Computed values

## a free-standing (101) film of 8 cation layers cut from polar orthorhombic (Pca21) HfO2, polar axis c, at +1.5% biaxial strain, with 1 × (OH⁻ added on the positive face and H⁺ added on the negative face) per 37 Å² cell
r2SCAN+rVV10 results
remark: not checked against measurements
⟨d_bond⟩ in cation layer 1 from the P+ face: 2.086 Å
⟨d_bond⟩ in cation layer 2 from the P+ face: 2.117 Å
⟨d_bond⟩ in cation layer 3 from the P+ face: 2.139 Å
⟨d_bond⟩ in cation layer 4 from the P+ face: 2.139 Å
⟨d_bond⟩ in cation layer 5 from the P+ face: 2.141 Å
⟨d_bond⟩ in cation layer 6 from the P+ face: 2.138 Å

## the gas-phase dissociative ionization e⁻ + TiCp(OMe) → Ti(OMe) + Cp⁺ + 2 e⁻
B2GP-PLYP-D3(BJ)//ωB97X-D3(BJ) results
remark: not checked against measurements; a ground state's spin is unsure
0 K thermochemical limit for the reaction: 12.92 eV

## Ru(0001)/amorphous SiO₂/Ru(0001) with an excess of 1.1 O atoms nm⁻², O atom (bonded to 2 Si at 1.61 to 1.62 Å with an angle of 146°; 2.5 Å from the defect's centre; 3.5 Å into the amorphous SiO2 from the electrode's outer plane) at F on O's site (2.4 Å into the amorphous SiO2 from the electrode's outer plane) in a stack
r2SCAN ΔSCF results
remark: atoms' shifts narrowly missed their lab check; one small model of the interface; the shift's zero is unsure by a few tenths of an eV
O 1s BE shift (reference: mean peak position in defect-free amorphous SiO₂, 3–5.5 Å from the metal): 0.54 eV

## formation of [SbF₃(OH)₃]⁻ and H₂O from [SbF₂(OH)₄]⁻ and HF in aqueous media
r2SCAN-D4/SMD//B3LYP-D4 with no outer waters results
remark: not checked against measurements, and ωB97M-V/SMD's mean absolute error on binding constants is 8.1 log units
logarithm of the equilibrium constant (log_10 K) at 25 °C: 6.9

## Si₃N₄ on (001) silicon, Si atom (bonded to 3 Si at 2.43 to 2.50 Å; 2.5 Å from the defect's centre; 2.0 Å into the Si from the interface) at a Si vacancy with added 2 H (charge -1; spin moment 1 μB; 4.3 Å into the Si from the interface) in a stack
HSE06 ΔSCF results
remark: atoms' shifts narrowly missed their lab check; one small model of the interface; the mean of any spin-split line; includes a move of the unpaired electrons, which photoemission may not show; the frozen core made Si's shifts 12% too large in test molecules
silicon 2p core-electron binding energy relative to its average inside the Si with the defect absent: -0.56 eV

## conversion of H₂O₂ and Ge(OH)(GeH₃)₂(SiH₃) to H₂O and Ge(OH)(GeH₃)(SiH₃)(OGeH₃) in an aqueous medium, purely implicit solvation in pure water, undissociated molecules at 1 M
ωB97M-V/C-PCM//B3LYP-D4 results
remark: checked against only a few measurements
free-energy change ΔG from reactants to products at 25 °C: -357.2 kJ/mol

## the gas-phase dissociative ionization e⁻ + Fe(C4H6)(CO) → Fe(CO) + 1,3-C4H6⁺ + 2 e⁻, ligand: butadiene
B2GP-PLYP-D3(BJ)//ωB97X-D3(BJ) results
remark: not checked against measurements; a ground state's spin is unsure
0 K thermochemical limit for the reaction: 11.08 eV

## wurtzite gallium nitride, phosphorus-phosphorus pair (PN–PN), q = +2
r2SCAN meta-GGA results
N Bader charge (one atom, 3.7 Å from the defect center): -1.60 e
mean QTAIM charge q(N) of 2 atoms 4.7 Å from the centre of the defect: -1.58 e